DFT results

monoclinic ordered Mo$_{0.5}$W$_{0.5}$Te$_{2}$ [C2/m] / LDA / hole conductivity effective mass (directional harmonic mean): 1.314 m0
bcc molybdenum, (111) surface, 7.3 Å film / LDA / electronic DOS in a window of about ±0.2 eV centered on the Fermi energy: 0.974 states/eV per atom
orthorhombic Ni$_{2}$Pt$_{2}$Co [Imm2] / EAM (force field) / volume: 12 Å³ per atom
monoclinic Al$_{2}$GaTi$_{3}$ [P2/m], (001) surface, 20.8 Å film / GGA-PBE / electronic DOS in a window of about ±0.2 eV centered on the Fermi energy: 1.022 states/eV per atom
monoclinic ordered WSe$_{1.5}$Te$_{0.5}$ [C2/m] / rev-vdW-DF2 / volume: 22 Å³ per atom
monoclinic SnSiGe [Cm], (010) surface, 4.2 Å film, hydrogen-capped / PBE0 / ionization potential: 5.8 eV
tetragonal dimanganese antimonide (Mn$_{2}$Sb) [P4/nmm], (100) surface, 7.7 Å film / PET-OMat-S (machine-learned potential) (remark: not the ground state) / surface energy: 1.0 J/m2
monoclinic Sn$_{4}$VS$_{10}$ [C2/m] / PBE+D3(BJ) (remark: doubtful: the cell's symmetry or starting geometry may have kept it from a lower structure) / calculated bandgap: 0.0 eV
tetragonal ordered Ga$_{0.8}$Al$_{0.2}$As [I$\bar{4}$], neutral Al-on-As antisite defect (AlAs) (next to 1 Al and 3 Ga), 30-atom cell / GGA-PBE (remark: doubtful) / net μ$_{spin}$ per cell: 0.286 μ_B / largest atomic spin magnetic moment: 0.023 μ_B
rutile-type zirconium dioxide [P4$_{2}$/mnm], (100) surface, 7.4 Å film / r²SCAN / calculated bandgap: 4.0 eV; vs experiment: bulk ZrO2 (phase not stated): band gap 5.8 eV
tetragonal PbSiC$_{2}$ [P$\bar{4}$m2], In dopant on a Pb site (InPb), 1 in 8 / GGA-PBEsol / a-axis length: 3.342 Å / c-axis length: 4.881 Å / average distance from the dopant site to its 4 nearest neighbors: 2.201 Å / atomic volume change ΔΩ/Ω$_{0}$: -0.636 %
cubic aluminum antimonide (AlSb) [F$\bar{4}$3m], (110) surface, 19.8 Å film / HSE06@PBE / calculated bandgap: 1.3 eV; vs experiment: bulk AlSb (F-43m): band gap 1.65 eV (300 K)
rhombohedral SnAgTeSe [R3m], (11$\bar{2}$0) surface, 6.3 Å film / GGA-PBE / average distance from each atom to its closest neighbor: 2.757 Å / film thickness t from the outermost nuclear positions: 4.300 Å / separation of the closest pair of atoms: 2.672 Å
Li2GaAlO4 [C2/m], (010) surface, 7.2 Å film / LDA / ionization potential: 6.1 eV
tetragonal Ga$_{3}$As$_{2}$Sb [I$\bar{4}$m2], (100) surface, 8.4 Å film / GGA-PBE / ionization potential: 4.7 eV
CsCl-type lithium fluoride / GGA-PBEsol / a-axis length: 2.518 Å / density: 2.699 g/cc / average distance from each atom to its closest neighbor: 2.180 Å / average distance from Li to its 8 nearest neighbors: 2.180 Å; vs experiment: LiF (Fm-3m): density 2.64 g/cm³ (single crystal, 295.4 K)
monoclinic Co$_{4}$Ru$_{3}$ [C2/m], (100) surface, 12.4 Å film / LDA / average distance from each atom to its closest neighbor: 2.415 Å / film thickness t from the outermost nuclear positions: 11.49 Å / separation of the closest pair of atoms: 2.357 Å
MAX-phase Ti$_{2}$CGe, neutral vacant Ti site (VTi), 32-atom cell, from the pure elements / GGA-PBEsol (remark: doubtful) / energy of formation: 4.9 eV
TaMoCN [P-6m2], (11-20) surface, 7.2 Å film / r²SCAN / work function φ: 3.7 eV
tetragonal sodium lanthanum oxide (NaLaO$_{2}$) [I4$_{1}$/amd], (110) surface, 6.8 Å film / HSEsol / calculated bandgap: 3.2 eV
monoclinic InAl$_{3}$BP$_{5}$ [Cm] / SevenNet-0 (machine-learned potential) (remark: doubtful: the cell and its end members may not have kept one structure) / enthalpy of mixing ΔH$_{mix}$ from the Cm end members In$_{4}$BP$_{5}$ and Al$_{4}$BP$_{5}$: -0.766 meV atom⁻¹
CsBC7 [Amm2] / GGA-PBEsol / volume: 15 Å³ per atom
monoclinic yttrium niobate (YNbO$_{4}$) [P2$_{1}$], neutral Cu interstitial (Cu$_\text{i}$), 24-atom cell, from the pure elements / SevenNet-0+D3(BJ) (machine-learned potential) / energy of formation: 2.8 eV
Fe7Co [Im-3m], Pt substituting for Co, 1 in 4 / LDA / electronic DOS in a window of about ±0.4 eV centered on the Fermi energy: 0.921 states/eV per atom / near-E$_{F}$ spin polarization: 4.52 % / net μ$_{spin}$ per cell: 71.75 μ_B / largest atomic spin magnetic moment: 2.395 μ_B
rhombohedral Ge$_{2}$C$_{3}$ [R3m], two-dimensional crystal, 1 layer / rev-vdW-DF2 / calculated bandgap: 0.0 eV
orthorhombic ordered Ga$_{0.5}$Al$_{0.5}$N [Pmn2$_{1}$] / HSE06@PBE / calculated bandgap: 4.0 eV
trigonal Ge$_{2}$SiC [P3m1], neutral interstitial C (C$_\text{i}$), 36-atom cell / GGA-PBE / electronic DOS in a window of about ±0.4 eV centered on the Fermi energy: 0.235 states/eV per atom
monoclinic ordered GaP$_{0.8}$As$_{0.2}$ [Cm] / GGA-PBEsol / hole conductivity effective mass (directional harmonic mean): 0.183 m0 / G$_{H}$: 51.01 GPa / Young's modulus E in the Hill approximation: 126.7 GPa / ν$_{VRH}$: 0.241 / calculated Vickers hardness (empirical relation): 7.703 GPa
orthorhombic CrTi$_{2}$N$_{3}$ [Immm], (001) surface, 8.8 Å film / r²SCAN (remark: doubtful: it includes the strain energy of another functional's geometry) / surface energy: 2.8 J/m2
Sn$_{3}$Ce, (111) surface slab, about 8 Å thick, with La for the outermost Ce / LDA / electronic DOS in a window of about ±0.2 eV centered on the Fermi energy: 0.945 states/eV per atom / near-E$_{F}$ spin polarization: 47.30 % / largest atomic spin magnetic moment: 0.757 μ_B
hexagonal ordered TiSi$_{0.5}$Ge$_{0.5}$ [P$\bar{6}$m2], (010) surface, 5.2 Å film / r²SCAN / electronic DOS in a window of about ±0.2 eV centered on the Fermi energy: 0.728 states/eV per atom
tetragonal ordered Mg$_{0.25}$Cd$_{0.5}$Zn$_{0.25}$Te [I$\bar{4}$], neutral vacant Mg site (VMg), 32-atom cell / LDA / net μ$_{spin}$ per cell: 0.013 μ_B / largest atomic spin magnetic moment: 0.001 μ_B